We ran WC on substitutional Sb on the Si site in hexagonal WSi$_{2}$ (P6$_{2}$22) (1 of 18 replaced) (remark: doubtful: it includes the strain energy of another functional's geometry) and found that its substitutional energy is 3.2 eV.
We ran PET-OMat-S (machine-learned potential) on substitutional Pd on the Rh site in CoRh$_{4}$V$_{4}$ (I4/mmm) (1 of 12 replaced) and found that its substitutional energy is 0.4 eV.
We ran BEEF-vdW on substitutional In on the Au site in AgAu$_{4}$ (C2/m) (1 of 24 replaced) (remark: doubtful: it includes the strain energy of another functional's geometry) and found that its substitutional energy is -0.3 eV.
When substitutional H on the O site in Al$_{2}$ZnO$_{4}$ spinel (1 of 16 replaced) is calculated with DFT (LDA) (remark: doubtful: it includes the strain energy of another functional's geometry), the substitutional energy is 7.5 eV.
When substitutional Cd on the Al site (next to 6 Pt and 6 W) in AlPtW (I$\bar{4}$m2) (1 of 8 replaced) is calculated with hybrid DFT (HSE06), the substitutional energy is 2.1 eV.
We ran DFT (PBEsol) on substitutional Si on the Al site in Al$_{2}$ZnTi$_{3}$ (P4/mmm) (1 of 18 replaced) and found that its substitutional energy is -0.5 eV.
When substitutional Hf on the Nb site (site 3 of 3) in 4Ha-NbSe$_{2}$ (1 of 12 replaced) is calculated with HSE06+D3(BJ) (remark: doubtful: it includes the strain energy of another functional's geometry), the substitutional energy is -0.7 eV.
We ran rev-vdW-DF2 on Tl substituting for Al (site 2 of 3) in La2PtCu3Al4 (P-4m2) (1 in 16) (remark: doubtful: it includes the strain energy of another functional's geometry) and found that its substitutional energy is 0.9 eV.